Crystal; Space group; System; Theory; Remark; Result
intermetallic BaSn3Pd; I4mm; -; DFT-PBEsol; -; room-temperature resistivity 18.8 μΩ·cm
Y4Se3O4; Amm2; in the La4Se3O4 lattice; PBEsol0; doubtful: the k-mesh, or the interpolation on it, may be too coarse; calculated band gap Eg 2.60 eV